Task: estimate the r²SCAN result for the Pd interstitial in fluorite ceric oxide.
Answer: d_min(Pd–O), q = +2 2.06 Å, d_min(Pd–O), q = +1 2.21 Å and d_min(Pd–O), q = -1 2.36 Å

Task: estimate the r²SCAN result for Pd at the Y position in Y₃Al₅O₁₂ garnet.
Answer: d_min(Pd–O), q = +2 2.00 Å, palladium displacement from the lattice site in the +2 charge state 0.46 Å, d_min(Pd–O), q = -2 2.18 Å, palladium displacement from the lattice site in the -2 charge state 0.74 Å, d_min(Pd–O), q = -3 2.26 Å and palladium displacement from the lattice site in the -3 charge state 0.71 Å